| Compound | Space group | Method | Intraband plasma frequency [eV] | Square root of the mean-square Fermi velocity [×10⁵ m/s] | λ × ρ<sub>0</sub> [×10⁻¹⁶ Ω m²] | Lowest plasma frequency ω<sub>p</sub> [eV] | Drude plasma energy (maximum over directions) [eV] | ρλ product along the best axis [×10⁻¹⁶ Ω m²] |
|---|---|---|---|---|---|---|---|---|
| AlZn<sub>2</sub>Y | No. 63 | DFT (r2SCAN) | 4.54 | 5.74 | 14.8 | 4.40 | 4.79 | 12.2 |
| PtNi<sub>2</sub>Ta | No. 119 | DFT (r2SCAN) | 4.26 | 4.70 | 13.5 | 4.21 | 4.34 | 12.8 |
| Sr2MgReO6 | C2/m | DFT (r2SCAN) | 1.64 | 1.88 | 37.6 | 1.44 | 1.84 | 31.2 |
| SnCa<sub>3</sub> | No. 176 | DFT (r2SCAN) | 2.16 | 4.35 | 46.4 | 2.10 | 2.26 | 41.2 |
| Zr<sub>2</sub>PbO<sub>2</sub> | No. 139 | DFT (r2SCAN) | 4.06 | 4.63 | 15.3 | 1.48 | 4.86 | 10.8 |
| Zr<sub>2</sub>O | No. 164 | DFT (r2SCAN) | 4.22 | 6.32 | 17.8 | 3.42 | 5.49 | 11.3 |
| Al<sub>5</sub>Zn<sub>4</sub>Ag<sub>2</sub> | No. 55 | DFT (r2SCAN) | 6.67 | 10.1 | 12.0 | 5.13 | 8.12 | 8.54 |
| ordered ScSb<sub>0.8</sub>As<sub>0.2</sub> | No. 139 | DFT (r2SCAN) | 2.17 | 5.64 | 61.0 | 2.15 | 2.23 | 57.2 |